DFT results

Within r2SCAN+rVV10, Co3Cu2 in #166 is found to have an electronic density of states near the Fermi level (within about 0.2 eV) of 0.558 states/eV per atom, a spin polarisation near the Fermi level of -51.61 % and a largest on-site spin moment of 1.906 Bohr magnetons.

A (100) film of Sc2Te (about 8 Å thick, with In for the outermost Sc) was studied in r2SCAN, where its work function equals 4.10 eV.

Within r2SCAN, Zr2CoNiPd2Ge3 in #38 (remark: doubtful: the cell and its end members may not have kept one structure) is found to have a formation energy referenced to the Amm2 phases of Zr2CoPd3Ge3 and Zr2CoNi3Ge3 of 12.87 meV/atom.

Within MACE-MPA-0 (machine-learned potential), a neutral Co-site vacancy in Ru2CoNi3Al6 in #156 (48-atom cell, from the pure elements) is found to have a formation enthalpy of 1.22 eV.

Within HSE12, the Fe3Ga2(10-11) surface in #166 (13.5 Å film) is found to have a computed band gap of 0.00 eV.

Ba3La4O9 in #146 was studied in AM05 (remark: doubtful: it includes the strain energy of another functional's geometry), where its E_form equals -3.13 eV atom⁻¹.

Hf3Co2Ge3 in #63 was studied in HSE06, where its computed band gap equals 0.00 eV.

A neutral Sn-on-Cu antisite (site 1 of 4) in PdAgCu4Sn2 in #6 (32-atom cell) was studied in HSE06, where its electronic density of states near the Fermi level (within about 0.4 eV) equals 0.221 states/eV per atom.

Within r2SCAN, a neutral Ga-on-La antisite in LaCu2GaGe in #107 (25-atom cell, from the pure elements) is found to have a formation enthalpy of 4.05 eV.

Within HSE06, In substituting for Ag in Au3Ag2Sn2 in C2/m (1 in 8) (remark: doubtful: it includes the strain energy of another functional's geometry) is found to have a substitutional energy of -0.24 eV.

Within PBEsol, a (100) film of MnCoSn4 (about 10 Å thick) is found to have a lattice parameter along the a axis of 5.322 angstrom, a unit-cell parameter b of 6.431 angstrom, a mean nearest-neighbour (NN) spacing of 2.612 angstrom and a thickness t measured between outermost atomic centres of 8.699 angstrom.

Neutral interstitial Kr in ZnMoO4 in #12 (24-atom cell) was studied in MS-B86bl, where its computed widest band gap in the vicinity of the Fermi level equals 3.542 eV and its computed electronic gap between occupied and empty levels equals 3.542 eV. Experiment gives undoped ZnMoO4 (wolframite, P2/c) a band gap of 3.22 eV.

A neutral Nd-site vacancy in NdIrSi3 in #107 (25-atom cell) was studied in PBEsol, where its electronic density of states near the Fermi level (within about 0.4 eV) equals 1.161 states/eV per atom, its spin polarisation near the Fermi level equals 69.98 %, its total magnetic moment per cell equals 12.87 Bohr magnetons and its largest on-site spin moment equals 3.136 Bohr magnetons.

Within r2SCAN, the EuZn2Sn2(100) surface in #129 (9.1 Å film) is found to have an electronic density of states near the Fermi level (within about 0.2 eV) of 0.458 states/eV per atom, a spin polarisation near the Fermi level of 47.44 % and a largest on-site spin moment of 6.968 Bohr magnetons.

Within PBEsol, the LaCuIrGe2(100) surface in #119 (4.2 Å film) is found to have a computed band gap of 0.00 eV.

Within r2SCAN, the (10-11) surface of Nb3W2Mo2 in R-3m (7.7 Å film) is found to have an electronic density of states near the Fermi level (within about 0.2 eV) of 0.841 states/eV per atom.